Computed values

Q: What does r2SCAN give for a neutral interstitial H atom in tetragonal LaRhGa intermetallic (P4/nmm) (cell size N_atoms = 24)?
A: The largest displacement of a host atom is 0.104 Å.

Q: What does v2-sregTM give for tetragonal platinum palladium magnesium germanide (PtPd4MgGe) (P4/mmm)?
A: The mean density of states in a window of roughly ±0.4 eV centred on EF is 0.693 states/eV per atom.